DFT-r2SCAN run on B₂Al₂NAs₂P (space group P1) finished: electron effective mass = 0.28 m_e
DFT-HSE06 run on Ag₄Pt₂GaSi (space group P6̄m2) finished: formation energy = -0.21 eV/atom